{"compound": "Fe4Mn", "space_group": "R-3m", "method": "revTPSS", "remark": "doubtful", "V/N [Å³ per atom]": 10.0}
{"compound": "In2NP", "space_group": "P-6m2", "method": "rev-vdW-DF2", "V/N [Å³ per atom]": 21.5}
{"compound": "Br6K2Se", "space_group": "Fm-3m", "system": "+0.5% strain applied along the [110] axis", "method": "PBE0", "theoretical band gap [eV]": 3.11}
{"compound": "CoF4O2V", "space_group": "P3_1", "method": "PBE+U", "maximum site-projected spin moment [Bohr magnetons]": 3.000}
{"compound": "PbSe6SnTi2", "space_group": "P4/mmm", "method": "MACE-MPA-0 (machine-learned potential)", "remark": "without LO-TO splitting", "highest-frequency Γ mode without LO–TO splitting [cm⁻¹]": 221}
{"compound": "K4SnTe4", "space_group": "P-43m", "method": "HSE06@PBE", "theoretical band gap [eV]": 1.52}
{"compound": "Mo4S3", "space_group": "R-3m", "method": "SevenNet-0 (machine-learned potential)", "remark": "doubtful: it includes the strain energy of another functional's geometry", "E_form [eV per atom]": -0.07}
{"compound": "ReB2-type WB2", "space_group": "P63/mmc", "method": "GGA-PBEsol", "E_form [eV per atom]": -0.39}
{"compound": "Al2NP", "space_group": "P3m1", "method": "PET-MAD-S 1.6 (machine-learned potential)", "shear modulus (VRH average) [GPa]": 66.68, "Young's modulus (Voigt–Reuss–Hill average) [GPa]": 169.3, "second-order elastic constant C11 [GPa]": 200.2, "second-order elastic constant C12 [GPa]": 70.48, "second-order elastic constant C13 [GPa]": 74.43, "second-order elastic constant C33 [GPa]": 272.7}
{"compound": "Ga5InN6", "space_group": "P31m", "system": "ε_biax = +2% in the (10-10) plane, all other strains zero", "method": "PET-MAD-S 1.6+D3(BJ) (machine-learned potential)", "strain energy per atom [meV/atom]": 12.68, "mean in-plane stress σ_∥ (positive = tensile) [GPa]": 8.134}
{"compound": "Se8SnTi3", "space_group": "P-4", "method": "GGA-PBEsol", "theoretical density [g/cc]": 4.500, "avg. NN distance r_NN [Å]": 2.403, "a-axis lattice constant [Å]": 5.663, "unit-cell edge length c [Å]": 10.29, "⟨d⟩ from the Ti site to its 4 NNs [Å]": 2.390}
{"compound": "rhombohedral KNbO3", "space_group": "R3m", "method": "GGA-PBEsol", "lowest q = 0 optical phonon frequency ν_opt (minus sign if imaginary) [cm⁻¹]": 179.4, "one-third of the trace of the high-frequency dielectric tensor": 5.548, "static refractive index n(0) averaged over directions": 2.356, "double refraction (n_e − n_o)": -0.090, "lab value": "KNbO3 (Amm2): electronic permittivity = 4.69, refractive index = 2.3; KNbO3 (orthorhombic, Amm2): size of the birefringence = 0.1323 (single crystal, at 1064 nm)"}
{"compound": "HfMoN3Zr", "space_group": "P3m1", "system": "(0001) in-plane biaxial strain of -1.2%", "method": "MACE-MPA-0 (machine-learned potential)", "V/N [Å³ per atom]": 11.2}
{"compound": "Sr2HfSnO6", "space_group": "I4/m", "system": "-3% uniaxial strain along [110]", "method": "r²SCAN", "remark": "doubtful", "hole conductivity effective mass (directional harmonic mean) [m_e]": 1.813}
{"compound": "Pt2Si", "space_group": "P-62m", "system": "+3% strain applied along the [1-100] axis", "method": "GGA-PBEsol", "a-axis lattice constant [Å]": 6.618, "unit-cell edge length c [Å]": 3.499, "theoretical density [g/cc]": 16.05, "avg. NN distance r_NN [Å]": 2.413, "shortest Si–neighbor distance in the first coordination shell [Å]": 2.357, "distance from Si to its farthest first-shell neighbor [Å]": 2.551, "lab value": "unstrained Pt2Si (β, Fe2P type, P-62m): a = 6.54, c = 3.606 Å, density = 16.271 g/cm³ (X-ray density)"}
{"compound": "Al4NiTi", "space_group": "Amm2", "method": "GGA-PBEsol", "V/N [Å³ per atom]": 14.4}